Calculated properties

formula & symmetry & system & theory & remark & E$_f$ [eV] \\
\hline
LaAgAl4Ge2 & #166 & neutral antisite Ge on the Al sublattice (Ge(Al)) (4-fold site), 32-atom supercell, referenced to the pure elements & rMS-RPBEl & doubtful: it includes the strain energy of another functional's geometry & 0.89 \\
trigonal IrMgRbCl$_6$ & P312 & Mg$_{\mathrm{i}}$ (q = 0) defect, 27 atoms per supercell, pure elements as reference & LDA & doubtful: it includes the strain energy of another functional's geometry & -0.84 \\
tetragonal Ir$_2$Ti$_2$La & I4/mmm & V$_{\mathrm{Ir}}$ (q = 0) defect, 25 atoms per supercell, pure elements as reference & HSE06 & doubtful: it includes the strain energy of another functional's geometry & 4.11 \\
hexagonal Ta$_5$As$_2$P$_3$ & P$\bar{6}$m2 & V$_{\mathrm{Ta}}$ (q = 0) defect (site 3 of 3), 30 atoms per supercell, pure elements as reference & PBEsol & - & 4.58 \\
Bi$_4$Sb$_2$SeTe$_8$ & - & V$_{\mathrm{Bi}}$ (q = 0) defect (next to 2 Se and 4 Te) in a sheet, 30 atoms per supercell, pure elements as reference & PBEsol+D3(BJ) & doubtful: it includes the strain energy of another functional's geometry & 2.22 \\
α-NiK$_3$O$_2$ & - & H$_{\mathrm{i}}$ (q = 0) defect, 24 atoms per supercell, pure elements as reference & r2SCAN & - & 0.20 \\
hexagonal V$_2$CSi & P6$_3$/mmc & C$_{\mathrm{Si}}$ (q = 0) defect, 32 atoms per supercell, pure elements as reference & PBEsol & - & 2.96 \\
In2Ga3As4Sb & I-4m2 & neutral Sb-on-Ga antisite (site 2 of 2), 30-atom cell, from the pure elements & r2SCAN+SOC & doubtful: it includes the strain energy of another functional's geometry & 2.42 \\
orthorhombic NbTaTi$_2$C$_4$ & Pmmm & Ta$_{\mathrm{Ti}}$ (q = 0) defect, 32 atoms per supercell, pure elements as reference & PBEsol & - & 0.48 \\
orthorhombic Zn$_5$Mg$_2$Te$_7$ & Imm2 & V$_{\mathrm{Mg}}$ (q = 0) defect, 28 atoms per supercell, pure elements as reference & HSE06 & doubtful: it includes the strain energy of another functional's geometry & 4.22 \\
hexagonal Hf$_4$SeS & P$\bar{6}$m2 & O$_{\mathrm{i}}$ (q = 0) defect, 24 atoms per supercell, pure elements as reference & PBEsol & - & -4.92 \\
hexagonal CuPtBa & P$\bar{6}$m2 & Pt$_{\mathrm{Cu}}$ (q = 0) defect, 24 atoms per supercell, pure elements as reference & PBEsol & - & -0.62 \\